First-principles data

| Crystal | Space group | Case | Functional | Remark | Result |
|---|---|---|---|---|---|
| TiTa₂W₅ | I4/mmm | neutral missing titanium atom (VTi), 32-atom supercell, referenced to the pure elements | HSE06 | doubtful: it includes the strain energy of another functional's geometry | defect formation energy 4.4 eV |
| MgSnBr₆ | R3̄ | - | r2SCAN | - | conduction-band effective mass 0.49 m0 |